Crystal  Space group  Theory  Result
triclinic N4H18Te2O10F6S2  #1  r²SCAN+rVV10  effective mass mn* for electrons 10° away from [1−11] 2.4 m0; effective mass mn* for electrons 9° away from [1−1−1] 4.1 m0
Li8CuN3  C2/m  r2SCAN meta-GGA  conduction-band effective mass along b 0.28 m0; electron effective mass along [101] 0.29 m0; effective mass mn* for electrons 17° away from [10−1] 0.43 m0
trigonal ZrAg2F8  #164  r2SCAN meta-GGA  in-plane (ab) electron effective mass 28 m0; me* along c 0.37 m0
triclinic PuCsHCl6  #1  r²SCAN+rVV10  me* along c 35 m0
orthorhombic AgCaAsO4  #63  r2SCAN meta-GGA  me* along c 0.30 m0; conduction-band effective mass along b 0.42 m0; conduction-band effective mass along a 0.49 m0
trigonal NaKTeCl6  #149  r²SCAN+rVV10  in-plane (ab) electron effective mass 2.7 m0; me* along c 1.4 m0
monoclinic GaZnKCl4  #11  r²SCAN+rVV10  effective mass mn* for electrons 5° away from [10−1] 0.54 m0; conduction-band effective mass along b 0.84 m0; effective mass mn* for electrons 10° away from [101] 1.2 m0
monoclinic Hg2CuTeO6  #12  r2SCAN meta-GGA  effective electron mass at 9° to the ab-plane normal 0.22 m0; conduction-band effective mass along b 0.23 m0; me* at 9° from a 0.29 m0
BaSr2AgCl8  P-1  r²SCAN+rVV10  electron effective mass along [1−10] 12 m0
triclinic C14H10N4O6Zn  #2  r²SCAN+rVV10  me* at 10° from a 1.0 m0; effective electron mass at 16° to the ab-plane normal 3.6 m0; effective electron mass at 10° to the b* axis 4.2 m0
tetragonal AlAc2KO5  #140  r2SCAN meta-GGA  in-plane (ab) electron effective mass 0.48 m0; me* along c 0.51 m0
tetragonal K5Br4F  #139  r²SCAN+rVV10  in-plane (ab) electron effective mass 0.49 m0; me* along c 0.76 m0